Simulation summary

At the r2SCAN level, La2NiRuGe2 (space group P-4m2) shows an E_form of -0.69 eV/atom. At the PBEsol level, Ti10Hg7N6 (space group R3m) shows a ρ of 9.98 g/cm3, a formation energy with respect to competing phases of 20 meV per atom and a total DOS at the Fermi energy of 0.51 per eV per atom. According to r2SCAN+rVV10, Cs2RaO2 (space group R-3m) has a shear modulus G of 9 GPa and a Young's modulus of 23 GPa. According to r2SCAN, Sr2Zr3O8 (space group C2/m) has a shear modulus G of 49 GPa and a Young's modulus of 129 GPa. According to r2SCAN, Th7Ge2Si11 (space group Pm) has a calculated electronic band gap of 0.00 eV. At the r2SCAN level, TiSi5O12 (space group C2) shows a self-trapping energy of the hole polaron of 0.68 eV and a separation between the STH level and the top of the valence band of 1.91 eV. According to r2SCAN+rVV10, Os2HfSn (space group Fm-3m) has a bulk modulus B_0 of 249 GPa. At the r2SCAN level, Ag7CrO12 (space group F-43m) shows a magnetic moment of 0.00 Bohr magnetons per atom.